| Compound | Space group | Method | Remark | Result |
|---|---|---|---|---|
| S4SnV | Pmn21 | BEEF-vdW | - | density of states N(E) averaged over approximately EF ± 0.4 eV 0.463 states/eV per atom; spin polarization P close to the Fermi level 72.03 %; highest spin magnetic moment among all atomic sites 1.046 μ_B |
| Fe3Pd4RuSc8 | I4/mmm | TM | doubtful | density of states N(E) averaged over approximately EF ± 0.4 eV 0.407 states/eV per atom |